{"compound": "amorphous SiBCN with 8% H (modelled as Si28B24N54C8H10)", "system": "one NH3 molecule, at one cell's bottleneck, centred 1.47 Å from the nearest atom of the undisturbed glass, closest contact H to N 1.93 Å", "method": "PBE0-D3(BJ) on r2SCAN+rVV10 geometries", "remark": "not checked against measurements; the glass is a bond-switching model; for the intact gas, which may also react with the glass; the gas only turns or shifts at the saddle; counted from a lower form of the glass; a lower path may be missing", "barrier to permeation (highest point of the easiest path through the glass, relative to the free gas) [eV]": 2.29, "barrier to diffusion (highest point of the easiest path through the glass, relative to the lowest site) [eV]": 3.73}
{"compound": "amorphous SiO₂ (densified)", "system": "one He atom", "method": "rev-vdW-DF2 on r2SCAN+rVV10 geometries", "remark": "not checked against measurements; the glass is a bond-switching model", "barrier to permeation (highest point of the easiest path through the glass, relative to the free gas, median over 5 cells) [eV]": 0.53, "barrier to diffusion (highest point of the easiest path through the glass, relative to the lowest site, median over 5 cells) [eV]": 0.57}
{"compound": "hydrogenated amorphous silicon carbide (SiC:H) with 42% H (modelled as Si40C44H60)", "system": "one H2 molecule, at one cell's bottleneck, in a ring of 11 Si and 11 C atoms, centred 1.59 Å from the nearest atom of the undisturbed glass, closest contact H to H 1.66 Å", "method": "PBE0-D3(BJ) on r2SCAN+rVV10 geometries", "remark": "not checked against measurements; the glass is a bond-switching model", "barrier to permeation (highest point of the easiest path through the glass, relative to the free gas) [eV]": 0.62, "barrier to diffusion (highest point of the easiest path through the glass, relative to the lowest site) [eV]": 0.76}
{"compound": "a-SiO₂ with OH:Si = 1:6 (Si₃₆O₇₅H₆ cell)", "system": "one CO molecule, at one cell's bottleneck, centred 2.35 Å from the nearest atom of the undisturbed glass, closest contact C to O 2.55 Å", "method": "r2SCAN+rVV10", "remark": "not checked against measurements; the glass is a bond-switching model; one of the path's saddles is unconfirmed, so the barrier may be too low", "barrier to permeation (highest point of the easiest path through the glass, relative to the free gas) [eV]": 0.25, "barrier to diffusion (highest point of the easiest path through the glass, relative to the lowest site) [eV]": 0.61, "zero-point correction to the barrier to permeation [eV]": 0.05}
{"compound": "organosilica glass (SiCOH) with Si:CH3 = 3:2 (model composition Si₂₇C₁₈O₄₅H₅₄)", "system": "one HCl molecule, at one cell's bottleneck, centred 1.96 Å from the nearest atom of the undisturbed glass, closest contact H to O 1.91 Å", "method": "r2SCAN on r2SCAN+rVV10 geometries", "remark": "not checked against measurements; the glass is a bond-switching model; a lower path may be missing", "barrier to permeation (highest point of the easiest path through the glass, relative to the free gas) [eV]": 0.06, "barrier to diffusion (highest point of the easiest path through the glass, relative to the lowest site) [eV]": 0.30}
{"compound": "Si₄O₅N₂ (amorphous)", "system": "one NH3 molecule, at one cell's bottleneck, in a ring of 8 Si, 4 N and 4 O atoms, centred 1.95 Å from the nearest atom of the undisturbed glass, closest contact H to O 2.32 Å", "method": "PBE0-D3(BJ) on r2SCAN+rVV10 geometries", "remark": "not checked against measurements; a learned potential made the glass", "barrier to permeation (highest point of the easiest path through the glass, relative to the free gas) [eV]": 0.61, "barrier to diffusion (highest point of the easiest path through the glass, relative to the lowest site) [eV]": 2.61}
{"compound": "borophosphosilicate glass (Si₂₈B₆P₄O₇₅, B:P:Si = 3:2:14)", "system": "one Ar atom", "method": "r2SCAN+rVV10", "remark": "not checked against measurements; the glass is a bond-switching model", "barrier to permeation (highest point of the easiest path through the glass, relative to the free gas, median over 5 cells) [eV]": 0.98, "barrier to permeation with zero-point energy (highest point of the easiest path through the glass, relative to the free gas, median over 5 cells) [eV]": 1.01, "barrier to diffusion (highest point of the easiest path through the glass, relative to the lowest site, median over 5 cells) [eV]": 1.17, "barrier to diffusion with zero-point energy (highest point of the easiest path through the glass, relative to the lowest site, median over 5 cells) [eV]": 1.18}
{"compound": "hydrogenated a-SiCN containing 39 atom % H (Si₃₆N₂₂C₂₈H₅₄ supercell)", "system": "one Ne atom, at one cell's bottleneck, centred 2 Å from the nearest atom of the undisturbed glass, closest contact Ne to H 2.13 Å", "method": "PBE0-D3(BJ) on r2SCAN+rVV10 geometries", "remark": "not checked against measurements; the glass is a bond-switching model", "barrier to permeation (highest point of the easiest path through the glass, relative to the free gas) [eV]": 0.15, "barrier to diffusion (highest point of the easiest path through the glass, relative to the lowest site) [eV]": 0.22}
{"compound": "hydrogenated amorphous silicon nitride (SiN:H) with 20% H (modelled as Si44N62H26)", "system": "one He atom, at one cell's bottleneck, in a ring of 6 Si and 6 N atoms, centred 1.65 Å from the nearest atom of the undisturbed glass, closest contact He to H 1.76 Å", "method": "PBE0-D3(BJ) on r2SCAN+rVV10 geometries", "remark": "not checked against measurements; the glass is a bond-switching model", "barrier to permeation (highest point of the easiest path through the glass, relative to the free gas) [eV]": 1.02, "barrier to diffusion (highest point of the easiest path through the glass, relative to the lowest site) [eV]": 0.98}
{"compound": "CH₂-bridged OSG (SiCOH) with CH₂ at 25% of the bridging sites (modeled as Si₃₂C₁₆O₄₈H₃₂)", "system": "one CO2 molecule, at one cell's bottleneck, in a ring of 7 Si and 7 O atoms, centred 2.45 Å from the nearest atom of the undisturbed glass, closest contact O to H 2.58 Å", "method": "r2SCAN+rVV10", "remark": "not checked against measurements; the glass is a bond-switching model", "barrier to permeation (highest point of the easiest path through the glass, relative to the free gas) [eV]": 0.07, "barrier to diffusion (highest point of the easiest path through the glass, relative to the lowest site) [eV]": 0.48, "zero-point correction to the barrier to permeation [eV]": 0.04}